At the PET-OMat-S (machine-learned potential) level, Cr1 Pd8 [No. 139] (remark: not the ground state) shows a mean atomic volume of 14.8 Å³ per atom.
According to HSE06+D3(BJ), neutral interstitial zirconium (Zrᵢ) in Hf3 S4 Se4 Zr1 [No. 10] (periodic cell with 24 atoms) has a theoretical largest spacing between adjacent energy levels near the Fermi level of 0.280 eV and a theoretical electronic gap between occupied and empty levels of 0.000 eV.
According to DFT (PBEsol), a barium dopant on a cesium site (Ba_Cs) in Ca1 Cs1 F2 H1 [No. 123] (site fraction 1/8) (remark: doubtful) has a net spin magnetization integrated over the cell of 0.335 μB and a largest single-site spin moment (m_max) of 0.024 μB.
At the DFT (PBEsol) level, a cadmium dopant on a copper site (Cd_Cu) in Cu2 Se2 Sn1 Te2 Zn1 [No. 42] (site fraction 1/8) shows a DOS within ~0.4 eV of EF of 0.208 states/eV per atom.
According to DFT (PBEsol), an indium dopant on a hafnium site (In_Hf) in Hf1 O6 Pt1 Sr2 [No. 12] (site fraction 1/4) (remark: doubtful) has a net spin magnetization integrated over the cell of 0.296 μB and a largest single-site spin moment (m_max) of 0.032 μB.
According to DFT (PBEsol), the (100) face of Mg1 Ru2 Sn2 [No. 127] (7.4 Å thick layer) has a DOS within ~0.2 eV of EF of 1.139 states/eV per atom.
At the HSE12s level, a two-dimensional (2D) nanosheet of Hf1 Se8 Ta1 Ti2 [No. 8] (2L) shows an E_vac − EF of 5.13 eV.
At the r2SCAN meta-GGA level, BaCaZnIn [F-43m] shows a mean atomic volume of 31.8 Å³ per atom.
At the DFT-LDA level, the (001) face of Na1 O6 Pb2 Ru1 [No. 14] (16.1 Å thick layer) (remark: doubtful: it includes the strain energy of another functional's geometry) shows a surface energy γ of 1.05 J m-2.
According to AM05, the (10-11) surface of PdAu2 [R-3m] (13.5 Å film) (remark: doubtful) has a DOS within ~0.2 eV of EF of 0.489 states/eV per atom.
According to v2-sregTM, the (110) face of Cd1 Hg2 Te3 [No. 22] (9.0 Å thick layer) has a DOS within ~0.2 eV of EF of 0.209 states/eV per atom.
According to DFT-LDA, the (100) surface of Mg5HfAu6 [C2/m] (20.9 Å film) (remark: doubtful: it includes the strain energy of another functional's geometry) has a surface energy γ of 1.03 J m-2.
According to BEEF-vdW, Cu1 Sn4 [No. 68] has a DOS within ~0.4 eV of EF of 0.443 states/eV per atom.
According to HSE06 hybrid DFT, Sr2CaBN3 [P4/mmm] has a mean atomic volume of 16.6 Å³ per atom.
According to PET-MAD-S 1.6 (machine-learned potential), the (100) face of Ag2 B1 Ga1 S4 [No. 82] (11.0 Å thick layer) has a surface energy γ of 0.69 J m-2.
According to r2SCAN+D3(BJ)-ATM, the (001) face of Ag6 Al1 [No. 12] (18.8 Å thick layer) has a surface energy γ of 1.33 J m-2.
According to SevenNet-l3i5 (machine-learned potential), As1 Au1 Se1 [No. 29] (remark: doubtful: it includes the strain energy of another functional's geometry) has an E_f of -0.03 eV/atom.
According to sX-LDA, the (101̄0) face of Cd1 O3 Sr2 [No. 164] (15.4 Å thick layer) (remark: doubtful: the cells may differ in a second way, such as a distortion that only some of them made, so their differences needn't come from the stated change) has an electron affinity of 2.16 eV.
At the HSE06 hybrid DFT level, the (100) face of In1 Pt8 [No. 139] (8.4 Å thick layer) shows a theoretical Eg of 0.00 eV.
At the RPA@r2SCAN level, Ge2 Pd3 Si1 Ti3 [No. 189] shows an energy relative to the composition-weighted average of TiPdGe and TiPdSi in their P6̄2m forms of -3.78 meV/atom.
At the r2SCAN meta-GGA level, the (100) face of Ir5 Pt1 [No. 65] (5.8 Å thick layer) shows a DOS within ~0.2 eV of EF of 1.320 states/eV per atom.
According to PBEsol+DMFT, a slab model of the (101̄1) surface of Al1 B2 (≈10 Å thick, Al → Mn substitution at the outermost Al sites) has a largest long-lived d-shell local moment in the paramagnetic state of 3.034 μB and a largest instantaneous d-shell magnetic moment of 3.321 μB.
According to vdW-DF2, the (100) face of Fe1 Pt1 Rh2 [No. 119] (3.8 Å thick layer) has a DOS within ~0.2 eV of EF of 1.679 states/eV per atom, a spin polarization near the Fermi level of -5.75 % and a largest single-site spin moment (m_max) of 2.959 μB.
According to r2SCAN meta-GGA, Ni7 P4 Sc3 [No. 12] has an a of 13.90 Å, a b-axis lattice constant of 3.651 Å and a c-axis lattice parameter of 8.548 Å.
At the MS0 level, the (100) face of Ag2 O4 Si1 Zn1 [No. 82] (4.9 Å thick layer) shows an electron affinity of 3.64 eV.
At the r2SCAN meta-GGA level, Ag substituting for In in LaPtPdIn [R3m] (1 in 8) shows a substitution energy of 0.93 eV.
According to HSE06 hybrid DFT, a cobalt dopant on an iridium site (Co_Ir) (site 1 of 2) in Ir2 Si1 [No. 62] (site fraction 1/16) (remark: doubtful: it includes the strain energy of another functional's geometry) has a substitution energy of 0.87 eV.
According to r2SCAN+SOC, Ba2O [P4/nmm] has a DOS within ~0.2 eV of EF of 0.588 states/eV per atom.
At the r2SCAN+D3(BJ) level, the (100) face of Ge1 O4 Ra2 [No. 139] (10.1 Å thick layer) shows an electron affinity of 1.80 eV.
At the WC level, a manganese dopant on a titanium site (Mn_Ti) in S2 Ti1 [No. 141] (site fraction 1/8) shows a net spin magnetization integrated over the cell of 2.958 μB and a largest single-site spin moment (m_max) of 2.618 μB.
According to HSE06 hybrid DFT, neutral antisite lanthanum on the aluminum sublattice (La_Al) (5-fold site) in Ag4 Al3 La2 Zn1 [No. 21] (periodic cell with 30 atoms) has a DOS within ~0.4 eV of EF of 0.508 states/eV per atom.
At the r2SCAN meta-GGA level, the (101) surface of TiZn [P4/mmm] (18.0 Å film) shows a surface energy γ of 1.95 J m-2.